the reaction CH2CCHC* → CHCCHC* + H* on Ru(0001) by harmonic transition-state theory on rev-vdW-DF2 (remark: this method missed its lab check on barriers) → log10 k_fwd (s⁻¹) at 200 °C 9.7, log10 k_fwd (s⁻¹) at 300 °C 10.4, log10 k_fwd (s⁻¹) at 400 °C 10.8, base-10 logarithm of the per-site reverse rate constant in s⁻¹ at 300 °C and unit coverages 6.8
reaction NH3* + F* → NH2* + HF* on the Rh(111) surface by harmonic transition-state theory on rev-vdW-DF2 (remark: this method missed its lab check on barriers; a lower minimum lies just before the saddle) → 200 °C forward rate constant per site at unit coverages, log10(k/s⁻¹) 6.0, 300 °C forward rate constant per site at unit coverages, log10(k/s⁻¹) 7.1, 400 °C forward rate constant per site at unit coverages, log10(k/s⁻¹) 7.8
the reaction SiBr2Cl* → SiBrCl* + Br* on Si-terminated hexagonal MoSi2(10-11) by harmonic transition-state theory on optB88-vdW//rev-vdW-DF2 (remark: the same calculation in rev-vdW-DF2 missed its lab check on barriers; the surface itself rearranges) → log10 k_fwd (s⁻¹) at 200 °C 11.4, log10 k_fwd (s⁻¹) at 300 °C 11.6, log10 k_fwd (s⁻¹) at 400 °C 11.8, base-10 logarithm of the per-site reverse rate constant in s⁻¹ at 300 °C and unit coverages 3.8
CH3NCH2* → CH3NCH* + H* on the Al-terminated Al3Ti(110) surface by harmonic transition-state theory on RPBE//rev-vdW-DF2 → log10 k_fwd (s⁻¹) at 200 °C 8.0, log10 k_fwd (s⁻¹) at 300 °C 9.0, log10 k_fwd (s⁻¹) at 400 °C 9.6, base-10 logarithm of the per-site reverse rate constant in s⁻¹ at 300 °C and unit coverages 10.4, log10 of the reactive sticking probability at 300 °C -6.2
elementary step Ti(CH3C(CH2)CH3)Cl3* → TiCl3* + CH3C(CH2)CH3* over γ-TiAl(110) with Al termination by harmonic transition-state theory on rev-vdW-DF2 (remark: this method missed its lab check on barriers) → log10 k_fwd (s⁻¹) at 200 °C 9.2, log10 k_fwd (s⁻¹) at 300 °C 9.9, log10 k_fwd (s⁻¹) at 400 °C 10.5, base-10 logarithm of the per-site reverse rate constant in s⁻¹ at 300 °C and unit coverages 7.6
bond scission in adsorbed CH3NCH2 yielding CH3NCH* + H* on the Si/Ti-terminated (131) plane of the C54 polymorph of TiSi2 (Miller indices for a < b < c) by harmonic transition-state theory on r2SCAN+rVV10//rev-vdW-DF2 (remark: the same calculation in rev-vdW-DF2 missed its lab check on barriers) → log10 k_fwd (s⁻¹) at 200 °C 7.8, log10 k_fwd (s⁻¹) at 300 °C 8.9, log10 k_fwd (s⁻¹) at 400 °C 9.6, base-10 logarithm of the per-site reverse rate constant in s⁻¹ at 300 °C and unit coverages 8.9, log10 of the reactive sticking probability at 300 °C 0.0
the reaction NH3* → NH2* + H* on Mo(110) precovered with 1.1 C6H6 per nm², 1.75 nm² cell by harmonic transition-state theory on optB88-vdW//rev-vdW-DF2 (remark: the same calculation in rev-vdW-DF2 missed its lab check on clean surfaces' barriers) → log10 k_fwd (s⁻¹) at 200 °C 5.2, log10 k_fwd (s⁻¹) at 300 °C 6.4, log10 k_fwd (s⁻¹) at 400 °C 7.3, base-10 logarithm of the per-site reverse rate constant in s⁻¹ at 300 °C and unit coverages -1.4
reaction SiOC(CH3)(CHC(CH3)(O))* → acac* + Si* on Si-terminated CoSi2(111), acac: acetylacetonate by harmonic transition-state theory on rev-vdW-DF2 (remark: this method missed its lab check on barriers) → log10 k_fwd (s⁻¹) at 200 °C 4.8, log10 k_fwd (s⁻¹) at 300 °C 6.4, log10 k_fwd (s⁻¹) at 400 °C 7.5, base-10 logarithm of the per-site reverse rate constant in s⁻¹ at 300 °C and unit coverages 7.3
reaction CH* → C* + H* on Ni/Si-terminated NiSi(111) precovered with 7.8 Si per nm², 1.16 nm² cell by harmonic transition-state theory on optB88-vdW//rev-vdW-DF2 (remark: the same calculation in rev-vdW-DF2 missed its lab check on clean surfaces' barriers; the surface itself rearranges) → log10 k_fwd (s⁻¹) at 200 °C -7.9, log10 k_fwd (s⁻¹) at 300 °C -4.2, log10 k_fwd (s⁻¹) at 400 °C -1.6, base-10 logarithm of the per-site reverse rate constant in s⁻¹ at 300 °C and unit coverages -0.9
elementary step MoO(HCl)(NH)Cl* → MoO(NH)Cl* + HCl* on the Mo/N termination of β-Mo2N(001) by harmonic transition-state theory on RPBE//rev-vdW-DF2 → log10 k_fwd (s⁻¹) at 200 °C 12.8, log10 k_fwd (s⁻¹) at 300 °C 12.9, log10 k_fwd (s⁻¹) at 400 °C 12.9, base-10 logarithm of the per-site reverse rate constant in s⁻¹ at 300 °C and unit coverages 10.8
Ta(NH3)Cl3* → TaCl3* + NH3* on TaN(10-11) (ε phase, N-term.) by harmonic transition-state theory on optB88-vdW//rev-vdW-DF2 (remark: the same calculation in rev-vdW-DF2 missed its lab check on barriers) → log10 k_fwd (s⁻¹) at 200 °C 3.2, log10 k_fwd (s⁻¹) at 300 °C 4.9, log10 k_fwd (s⁻¹) at 400 °C 6.1, base-10 logarithm of the per-site reverse rate constant in s⁻¹ at 300 °C and unit coverages -0.1
CH2CC* → CHCC* + H* on the Si-terminated NbSi2(10-12) surface by harmonic transition-state theory on rev-vdW-DF2 (remark: this method missed its lab check on barriers) → log10 k_fwd (s⁻¹) at 200 °C 5.5, log10 k_fwd (s⁻¹) at 300 °C 6.9, log10 k_fwd (s⁻¹) at 400 °C 7.8
reaction Ni(CH2CHCH2)(Cp)* + H* → Ni(Cp)* + CH3CHCH2* on Al/Ni-terminated NiAl(110) by harmonic transition-state theory on RPBE//rev-vdW-DF2 (remark: the path may rise further; only an estimate, as no saddle converged) → 200 °C forward rate constant per site at unit coverages, log10(k/s⁻¹) 0.8, 300 °C forward rate constant per site at unit coverages, log10(k/s⁻¹) 2.7, 400 °C forward rate constant per site at unit coverages, log10(k/s⁻¹) 4.0, base-10 logarithm of the per-site reverse rate constant in s⁻¹ at 300 °C and unit coverages -5.4
conversion of adsorbed Ta(CH3)3Cl2 and adsorbed SiCl3 into adsorbed Ta(CH3)3Cl and adsorbed SiCl4 on Si-terminated TaSi2(10-12) by harmonic transition-state theory on RPBE//rev-vdW-DF2 → 200 °C forward rate constant per site at unit coverages, log10(k/s⁻¹) -3.7, 300 °C forward rate constant per site at unit coverages, log10(k/s⁻¹) -0.7, 400 °C forward rate constant per site at unit coverages, log10(k/s⁻¹) 1.4, base-10 logarithm of the per-site reverse rate constant in s⁻¹ at 300 °C and unit coverages -3.7
cleavage of fluorine from surface-bound SiF3CH3, with SiF2CH3 and F both staying adsorbed, on tetragonal WSi2(112) terminated by silicon by harmonic transition-state theory on optB88-vdW//rev-vdW-DF2 (remark: the same calculation in rev-vdW-DF2 missed its lab check on barriers) → log10 k_fwd (s⁻¹) at 200 °C 1.3, log10 k_fwd (s⁻¹) at 300 °C 3.2, log10 k_fwd (s⁻¹) at 400 °C 4.5, base-10 logarithm of the per-site reverse rate constant in s⁻¹ at 300 °C and unit coverages -3.7, log10 of the reactive sticking probability at 300 °C -9.3
reaction H2* → 2 H* on Al/Sc-terminated Al3Sc(111) precovered with 10.3 H per nm², 1.16 nm² cell by harmonic transition-state theory on r2SCAN+rVV10//rev-vdW-DF2 (remark: the same calculation in rev-vdW-DF2 missed its lab check on clean surfaces' barriers) → log10 k_fwd (s⁻¹) at 200 °C 5.5, log10 k_fwd (s⁻¹) at 300 °C 6.7, log10 k_fwd (s⁻¹) at 400 °C 7.5, base-10 logarithm of the per-site reverse rate constant in s⁻¹ at 300 °C and unit coverages 6.0, log10 γ (reaction probability per gas-phase collision with the surface, no blocking by the layer, 300 °C) -7.2
elementary step BHBr2* + * → BHBr* + Br* on W(110) by harmonic transition-state theory on rev-vdW-DF2 (remark: this method missed its lab check on barriers) → log10 k_fwd (s⁻¹) at 200 °C 12.1, log10 k_fwd (s⁻¹) at 300 °C 12.2, log10 k_fwd (s⁻¹) at 400 °C 12.3, base-10 logarithm of the per-site reverse rate constant in s⁻¹ at 300 °C and unit coverages 2.2, log10 of the reactive sticking probability at 300 °C 0.0
elementary step CHOH* + * → COH* + H* on Ir(111) by harmonic transition-state theory on RPBE//rev-vdW-DF2 → log10 k_fwd (s⁻¹) at 200 °C 8.0, log10 k_fwd (s⁻¹) at 300 °C 8.7, log10 k_fwd (s⁻¹) at 400 °C 9.3, base-10 logarithm of the per-site reverse rate constant in s⁻¹ at 300 °C and unit coverages 3.2
reaction chd* → cyclo[CH2CHCHCHCHCH]* + H* on N/Ti-terminated TiN(100), chd: 1,3-cyclohexadiene by harmonic transition-state theory on rev-vdW-DF2 (remark: this method missed its lab check on barriers) → log10 k_fwd (s⁻¹) at 200 °C 2.9, log10 k_fwd (s⁻¹) at 300 °C 4.5, log10 k_fwd (s⁻¹) at 400 °C 5.7, base-10 logarithm of the per-site reverse rate constant in s⁻¹ at 300 °C and unit coverages 5.7, log10 of the reactive sticking probability at 300 °C -5.7
bond-breaking step that turns adsorbed CH2CH into adsorbed C2H2 plus hydrogen adatom on Hf/N-terminated HfN(100) by harmonic transition-state theory on rev-vdW-DF2 (remark: this method missed its lab check on barriers; the program warned about an electronic state) → log10 k_fwd (s⁻¹) at 200 °C 3.4, log10 k_fwd (s⁻¹) at 300 °C 5.1, log10 k_fwd (s⁻¹) at 400 °C 6.2, base-10 logarithm of the per-site reverse rate constant in s⁻¹ at 300 °C and unit coverages 6.7
elementary step cyclo[CH2CH2CH2CH2CH2CH2CH2CH]* → cyclo[CH2CH2CH2CH2CH2CH2CHCH]* + H* on the Al/Ir-terminated IrAl(110) surface by harmonic transition-state theory on optB88-vdW//rev-vdW-DF2 (remark: the same calculation in rev-vdW-DF2 missed its lab check on barriers) → log10 k_fwd (s⁻¹) at 200 °C 7.2, log10 k_fwd (s⁻¹) at 300 °C 8.3, log10 k_fwd (s⁻¹) at 400 °C 9.1, base-10 logarithm of the per-site reverse rate constant in s⁻¹ at 300 °C and unit coverages 1.1
the reaction CH2N* → CH2* + N* on Cu(111) by harmonic transition-state theory on RPBE//rev-vdW-DF2 → log10 k_fwd (s⁻¹) at 200 °C -12.8, log10 k_fwd (s⁻¹) at 300 °C -8.4, log10 k_fwd (s⁻¹) at 400 °C -5.4, base-10 logarithm of the per-site reverse rate constant in s⁻¹ at 300 °C and unit coverages 8.9
reaction Hf(N(CH3)2)(Cp)* → Hf(Cp)* + N(CH3)2* on Si-terminated HfSi(210) (axes b < c < a) by harmonic transition-state theory on r2SCAN+rVV10//rev-vdW-DF2 (remark: the same calculation in rev-vdW-DF2 missed its lab check on barriers) → log10 k_fwd (s⁻¹) at 200 °C -4.7, log10 k_fwd (s⁻¹) at 300 °C -1.5, log10 k_fwd (s⁻¹) at 400 °C 0.7, base-10 logarithm of the per-site reverse rate constant in s⁻¹ at 300 °C and unit coverages 7.4
reaction CH2CH* + O* → C2H2* + OH* on the Ni(111) surface by harmonic transition-state theory on rev-vdW-DF2 (remark: this method missed its lab check on barriers) → 200 °C forward rate constant per site at unit coverages, log10(k/s⁻¹) 3.9, 300 °C forward rate constant per site at unit coverages, log10(k/s⁻¹) 5.6, 400 °C forward rate constant per site at unit coverages, log10(k/s⁻¹) 6.7, base-10 logarithm of the per-site reverse rate constant in s⁻¹ at 300 °C and unit coverages 1.4
I loss from TiI2* to give TiI* and I* on the Si-terminated (210) facet of TiSi (axis convention b < c < a) by harmonic transition-state theory on rev-vdW-DF2 (remark: this method missed its lab check on barriers) → log10 k_fwd (s⁻¹) at 200 °C 0.2, log10 k_fwd (s⁻¹) at 300 °C 2.4, log10 k_fwd (s⁻¹) at 400 °C 4.0, base-10 logarithm of the per-site reverse rate constant in s⁻¹ at 300 °C and unit coverages 10.6
Al–Cl bond scission on Al-terminated RuAl(100) (*Al(N(CH3)2)Cl2 → *Al(N(CH3)2)Cl + *Cl) by harmonic transition-state theory on optB88-vdW//rev-vdW-DF2 (remark: the same calculation in rev-vdW-DF2 missed its lab check on barriers) → log10 k_fwd (s⁻¹) at 200 °C 7.8, log10 k_fwd (s⁻¹) at 300 °C 8.7, log10 k_fwd (s⁻¹) at 400 °C 9.4, base-10 logarithm of the per-site reverse rate constant in s⁻¹ at 300 °C and unit coverages 12.0, log10 of the reactive sticking probability at 300 °C 0.0
C6* chain formation from the C6* ring on silicon-terminated Mo3Si(110), chain-C6: a chain of bare carbon atoms, ring-C6: a ring of bare carbon atoms by harmonic transition-state theory on RPBE//rev-vdW-DF2 → log10 k_fwd (s⁻¹) at 200 °C 6.6, log10 k_fwd (s⁻¹) at 300 °C 7.8, log10 k_fwd (s⁻¹) at 400 °C 8.7, common logarithm of the rate constant of the back reaction in s⁻¹ at 300 °C 1.3
dissociation of adsorbed C2H4 into 2 adsorbed CH2 on the Co/Si-terminated CoSi(100) surface by harmonic transition-state theory on RPBE//rev-vdW-DF2 → log10 k_fwd (s⁻¹) at 200 °C 0.5, log10 k_fwd (s⁻¹) at 300 °C 2.6, log10 k_fwd (s⁻¹) at 400 °C 4.1, base-10 logarithm of the per-site reverse rate constant in s⁻¹ at 300 °C and unit coverages 8.5, log10 of the reactive sticking probability at 300 °C -8.2